* trigonal NbSi2C3 in P3m1: MACE-MPA-0 (machine-learned potential) K0 165 GPa
* cubic gold in Fm-3m: PBE+rVV10L K0 152 GPa; vs expt.: bulk modulus = 173 GPa (fcc)
* tetragonal SrMgO2 in P4/mmm: GGA-PBEsol K0 112 GPa
* body-centered cubic niobium: GFN1-xTB (tight binding) K0 101 GPa; vs expt.: bulk modulus = 163.78 GPa (298 K)
* tetragonal BaMnSbBi in I4/mmm: GGA-PBE K0 36 GPa
* PbSrHf2O6 in Pmm2: SevenNet-l3i5+D3(BJ) (machine-learned potential) K0 152 GPa
* trigonal Cd4SSe2Te in P3m1: GGA-PBEsol K0 50 GPa
* cubic tin in Fm-3m: GFN1-xTB (tight binding) K0 184 GPa; vs expt.: Sn (I41/amd): bulk modulus = 52 GPa
* orthorhombic Ni2CuSn in Pmm2: MACE-MPA-0 (machine-learned potential) K0 142 GPa
* cubic Li3NbS4 in P-43m: BLYP K0 10 GPa
* TiTaGe2Si2 in F222: MACE-MPA-0 (machine-learned potential) K0 182 GPa
* orthorhombic MnVO4 in Cmmm: MACE-MPA-0 (machine-learned potential) K0 140 GPa
* fcc copper: r2SCAN meta-GGA K0 162 GPa; vs expt.: bulk modulus = 137 GPa (fcc, 298 K)
* rock-salt indium nitride in Fm-3m: PET-MAD-S 1.6 (machine-learned potential) K0 187 GPa; vs expt.: bulk modulus = 170 GPa (rocksalt)
* trigonal Ir2CoAl in P3m1: PET-OMat-S (machine-learned potential) K0 224 GPa
* GeSi3 in P-4m2: GFN1-xTB (tight binding) K0 81 GPa